Computed values

PBEsol run on AcAl4 (space group I4/mmm) finished: modulus of elasticity in shear = 30 GPa, tensile modulus = 79 GPa
r2SCAN+rVV10 run on K2BaAu4 (space group R-3m) finished: modulus of elasticity in shear = 6 GPa, tensile modulus = 15 GPa
r²SCAN run on Ir5Ge3 (space group Pbam) finished: modulus of elasticity in shear = 75 GPa, tensile modulus = 202 GPa
r²SCAN run on Ba4As2Te (space group I-42d) finished: modulus of elasticity in shear = 18 GPa, tensile modulus = 45 GPa
r²SCAN run on AlReO4 (space group P2/c) finished: modulus of elasticity in shear = 153 GPa, tensile modulus = 384 GPa
PBEsol run on Ba2Sc5Al3O2 (space group I4/mmm) finished: modulus of elasticity in shear = 31 GPa, tensile modulus = 74 GPa
r²SCAN run on Hf12GaC9Bi6 (space group P-31m) finished: modulus of elasticity in shear = 50 GPa, tensile modulus = 123 GPa
PBEsol run on KSr2VO5 (space group I4/mcm) finished: modulus of elasticity in shear = 41 GPa, tensile modulus = 101 GPa
r²SCAN run on Ca4Y2GeSe5 (space group C2/m) finished: modulus of elasticity in shear = 38 GPa, tensile modulus = 93 GPa
r²SCAN run on Zr3GeN (space group Cmcm) finished: modulus of elasticity in shear = 98 GPa, tensile modulus = 245 GPa
r²SCAN run on Ti2CBi2 (space group R-3m) finished: modulus of elasticity in shear = 19 GPa, tensile modulus = 50 GPa
r²SCAN run on Ni3PtGa3Al (space group R3) finished: modulus of elasticity in shear = 70 GPa, tensile modulus = 186 GPa
r2SCAN+rVV10 run on CsNbSe2 (space group P63/mmc) finished: modulus of elasticity in shear = 41 GPa, tensile modulus = 101 GPa
r²SCAN run on WPt3 (space group C2/m) finished: modulus of elasticity in shear = 120 GPa, tensile modulus = 316 GPa
r2SCAN+rVV10 run on Ga2Al2GeSb2Te (space group C2) finished: modulus of elasticity in shear = 33 GPa, tensile modulus = 82 GPa
r2SCAN+U run on Ca5Mn2O8 (space group Immm) finished: modulus of elasticity in shear = 73 GPa, tensile modulus = 182 GPa
r²SCAN run on MgPt2Al2 (space group P-3m1) finished: modulus of elasticity in shear = 61 GPa, tensile modulus = 159 GPa
r²SCAN run on Y5SiSe4 (space group Immm) finished: modulus of elasticity in shear = 47 GPa, tensile modulus = 118 GPa
r²SCAN run on Ni20As17Te8 (space group P-3m1) finished: modulus of elasticity in shear = 26 GPa, tensile modulus = 70 GPa
r²SCAN run on RuPt (space group P4/nmm) finished: modulus of elasticity in shear = 146 GPa, tensile modulus = 377 GPa
r²SCAN run on V4O9 (space group C2/m) finished: modulus of elasticity in shear = 71 GPa, tensile modulus = 186 GPa
r²SCAN run on Zr5Ge3 (space group Pnma) finished: modulus of elasticity in shear = 73 GPa, tensile modulus = 183 GPa
r2SCAN+rVV10 run on ReTeS (space group F-43m) finished: modulus of elasticity in shear = 51 GPa, tensile modulus = 128 GPa
r2SCAN+U run on K2MgNiSi2O7 (space group P312) finished: modulus of elasticity in shear = 80 GPa, tensile modulus = 200 GPa